First-principles data

* rhombohedral ZnCdO₂ (#160), at a pressure of 8 GPa: PET-OMat-S (machine-learned potential) mean atomic volume 13.6 A^3/atom
* VW (Cmmm), -1% biaxial strain in the (001) plane: revPBE mean atomic volume 14.9 A^3/atom